## ScPd₃ deposited on ZnTe(110)
r2SCAN with HSE06 band edges results
remark: this method failed its lab check
electron barrier: 0.95 eV
hole barrier: 1.01 eV

## epitaxial Gd2O3 on Si(111)
r2SCAN with dielectric-dependent hybrid r2SCAN band edges results
remark: this method failed its lab check; 4f levels left out
hole barrier: 3.07 eV
photoemission threshold: 3.34 eV

## P63/mmc ZrNi3(10-10) on P63/mmc PtSn(10-10)
r2SCAN+rVV10 results
work of separation: 3.50 J/m²
shortest distance across: 2.59 Å
contact potential: -0.59 eV

## P41212 TeO2(101) on P42/mbc SeO2(100)
r2SCAN+rVV10 with HSE06 band edges results
valence offset (film less substrate): 2.31 eV
conduction offset (film less substrate): 1.42 eV

## (10-11)-oriented Ti₅Si₃ contact on (001)-oriented silicon, with antimony substituted for silicon at the interface, 1.69×10¹⁴ atoms/cm²
r2SCAN results
remark: the contact is strongly strained; an idealized interface; this method failed its lab check
energy relative to the main interface site (in place of Si, in the interior of Si): 0.64 eV
energy relative to the main interface site (in place of Si, in the seventh atomic layer of Si): 0.58 eV
energy relative to the main interface site (in place of Si, in the third atomic layer of Si): 0.05 eV
energy relative to the main interface site (in place of Si, in the second atomic layer of Si): 0.17 eV
energy relative to the main interface site (in place of Si, in the first atomic layer of Si): 0.00 eV
energy relative to the main interface site (in place of Si, in the second atomic layer of Ti5Si3): 0.16 eV

## Sr₂Nb₅O₉(001)/NbFeSb(100) interface
r2SCAN+rVV10 with HSE06 band edges results
remark: this method failed a lab check: a barrier's change between two metals on one substrate
electron barrier: 0.13 eV
hole barrier: 1.13 eV

## zinc blende-structured BN(110)–Pt(001) interface
r2SCAN+rVV10 results
spacing: 1.89 Å

## ZrSe2 on WTe2
r2SCAN+rVV10 with HSE06 band edges results
remark: unreliable, as it has next to no gap; this method failed a lab check: barrier for holes
hole barrier from the lower sheet into the upper: 1.104 eV